First-principles data

[HSE06 on r2SCAN geometries] a-InGaZnO4 model prepared by cooling at 3 K/ps, O atom (of a hydroxyl; neighbours Ga at 1.94 Å (which has 4 O), Zn at 2.08 Å (4 O), In at 2.46 Å (5 O); H at 0.979 Å; 0.98 Å from the defect) at interstitial H (charge -1; as a hydroxyl; nearest metals Ga at 2.4 Å, In at 2.4 Å, Zn at 2.4 Å, In at 2.7 Å and Ga at 3.4 Å) (remark: such values missed their lab check; a learned potential made the glass; metals trap two of the electrons, and in HSE06 such forms are almost never as stable as charge +1; includes a lasting rearrangement of the glass): quadrupole coupling C_Q of ¹⁷O = -5.26 MHz, field-gradient asymmetry η = 0.22